intermetallic Ru₂OsAl₆ (C222) (carriers: electrons, per-atom: 0.02) was studied in r2SCAN, where its SC transition temperature (r2SCAN, electron-doped, 0.02 e⁻/atom) equals 0.0 K, its superconducting T_c from an anisotropic r2SCAN calculation with 0.02 extra electrons/atom equals 0.0 K, its electron-phonon coupling strength calculated with r2SCAN for 0.02 added electrons per atom equals 0.20 and its α²F-weighted log-average phonon energy from r2SCAN with 0.02 excess electrons per atom equals 27.6 meV.